Compound & Space group & Theory & K0 [GPa] \\
\hline
Zr2Ta5NbO12 & P1 & PBEsol & 146 \\
ordered Mg0.8Hg0.2Te & R3m & MACE-MPA-0 (machine-learned potential) & 33 \\
ScPtBi & F-43m & PBEsol & 110 \\
AgCaCuLa & F-43m & PET-OMat-S (machine-learned potential) & 47 \\